- Li4Y3BiSe8 (R-3m): r2SCAN meta-GGA valence-band separation E_v1 − E_v2 0.16 eV
- K2PtO2 (Immm): r2SCAN meta-GGA valence-band separation E_v1 − E_v2 1.28 eV